We ran r²SCAN+rVV10 on Cs5Ga3Se7 (C2/m) and found that its shortest Ga–Se distance is 2.36 angstrom and its shortest Cs–Se distance is 3.41 angstrom.

We ran r²SCAN on Ti6MnSb2 (P-62m) and found that its net spin moment is 0.0 μB per atom.